First-principles data

[SevenNet-l3i5 (machine-learned potential)] (11-20)-oriented Al2GaSrAs surface (space group #156), 8.5 Å thick film: surface energy σ = 0.50 J m-2
[PET-MAD-S 1.6 (machine-learned potential)] (11-20)-oriented Zn2SSe surface (space group #160), 7.9 Å thick film: surface energy σ = 0.46 J m-2
[PBEsol] (111)-oriented bcc Nb surface, 10.5 Å thick film (remark: doubtful: it includes the strain energy of another functional's geometry): surface energy σ = 2.63 J m-2 [experiment: Nb (Im-3m): mean surface energy 2.1 J/m² (high temperature, near melting point)]
[MACE-MPA-0 (machine-learned potential)] (001)-oriented SnGeO4 surface (space group #13), 7.6 Å thick film: surface energy σ = 1.37 J m-2
[PBE] (100)-oriented CoMo2S4 surface (space group #12), 11.3 Å thick film: surface energy σ = 2.27 J m-2
[SevenNet-0 (machine-learned potential)] (11-20)-oriented Zr3Hf surface (space group #187), 9.5 Å thick film: surface energy σ = 1.59 J m-2
[PBE] (110)-oriented NbP surface (space group #109), 3.5 Å thick film (remark: doubtful: it includes the strain energy of another functional's geometry): surface energy σ = 2.09 J m-2
[MACE-MPA-0 (machine-learned potential)] (11-20)-oriented Zn2CdMgO4 surface (space group #156), 5.0 Å thick film: surface energy σ = 0.89 J m-2
[PBE] (10-10)-oriented MoTiN2 surface (space group #164), 4.9 Å thick film (remark: doubtful: it includes the strain energy of another functional's geometry): surface energy σ = 1.95 J m-2
[revPBE] (110)-oriented AlCoNi surface (space group #216), 9.7 Å thick film (remark: doubtful: it includes the strain energy of another functional's geometry): surface energy σ = 1.30 J m-2
[optB88-vdW] (110)-oriented zinc-blende BiIn surface, 11.8 Å thick film (remark: doubtful: it includes the strain energy of another functional's geometry): surface energy σ = 0.36 J m-2
[revPBE+D3(BJ)] corundum-type In2O3 (space group R-3c), (0001) surface, 4.9 Å film (remark: doubtful: it includes the strain energy of another functional's geometry): surface energy σ = 1.52 J m-2
[PBEsol] wurtzite GaSb (space group P63mc), (10-10) surface, 3.7 Å film: surface energy σ = 0.43 J m-2
[PBEsol] (11-20)-oriented ZnCu surface (space group #166), 5.3 Å thick film: surface energy σ = 1.46 J m-2
[LDA] (11-20)-oriented CuAl2 surface (space group #164), 7.1 Å thick film (remark: doubtful: it includes the strain energy of another functional's geometry): surface energy σ = 1.29 J m-2
[PBE] (11-20)-oriented BiAgBa surface (space group #194), 7.4 Å thick film (remark: doubtful: it includes the strain energy of another functional's geometry): surface energy σ = 0.59 J m-2
[revPBE+D3(BJ)] (11-20)-oriented ZnSiN2 surface (space group #166), 8.5 Å thick film (remark: doubtful: it includes the strain energy of another functional's geometry): surface energy σ = 3.15 J m-2
[PET-OMAD-S (machine-learned potential)] (11-20)-oriented Al2NP surface (space group #156), 3.5 Å thick film: surface energy σ = 0.50 J m-2
[PBE] (100)-oriented In5P3As2 surface (space group #119), 8.4 Å thick film (remark: doubtful: it includes the strain energy of another functional's geometry): surface energy σ = 0.51 J m-2
[PBE] (111)-oriented L12 FeNi3 surface, 4.0 Å thick film (remark: doubtful: it includes the strain energy of another functional's geometry): surface energy σ = 1.99 J m-2
[MACE-MPA-0 (machine-learned potential)] (10-10)-oriented hexagonal ReB2 surface, 10.0 Å thick film: surface energy σ = 2.60 J m-2
[PET-OMAD-S (machine-learned potential)] (110)-oriented InN surface (space group #216), 10.6 Å thick film: surface energy σ = 1.45 J m-2
[r2SCAN] IrGa3 (space group P42/mnm), (100) surface, 16.2 Å film (remark: doubtful: it includes the strain energy of another functional's geometry): surface energy σ = 1.51 J m-2
[SevenNet-0 (machine-learned potential)] (010)-oriented CuAgCo2 surface (space group #8), 3.9 Å thick film: surface energy σ = 1.73 J m-2